Calculated properties

crystal; case; functional; remark; solution energy (from the free gas, negative if bound) [eV]
Na2Si2O5 in non-crystalline form; one N2 molecule, most stable site in a single supercell, center 2.31 Å from the nearest unperturbed host atom, shortest guest–host distance d(N–Na) = 2.61 Å; r²SCAN on r²SCAN+rVV10 geometries; "not checked against measurements; a learned potential made the glass; bonds of the glass change"; 0.21